DFT results

- gas-phase ion-pair formation e⁻ + AlMe2Cl → AlMeCl⁺ + CH3⁻ + e⁻: ωB97M-V//ωB97X-D3(BJ) (remark: not checked against measurements) 0 K thermochemical threshold energy 10.40 eV
- the gas-phase dissociative ionization e⁻ + CoH(CO) → CoH + CO⁺ + 2 e⁻: B2GP-PLYP-D3(BJ)//ωB97X-D3(BJ) (remark: not checked against measurements; the double hybrid and the other functionals disagree; spin-contaminated; an electronic state is unsure) 0 K thermochemical threshold energy 16.38 eV
- RhF⁻ formation by electron attachment to gas-phase RhFCl with loss of a neutral chlorine atom: CCSD(T)//ωB97X-D3(BJ) (remark: not checked against measurements; a ground state's spin is unsure) 0 K thermochemical threshold energy 2.22 eV
- gas-phase dissociative ionization e⁻ + CoCp(CO)(N2) → Co(CO)(N2) + Cp⁺ + 2 e⁻: PBE0-D3(BJ)//ωB97X-D3(BJ) (remark: not checked against measurements; a ground state's spin is unsure) 0 K thermochemical threshold energy 11.18 eV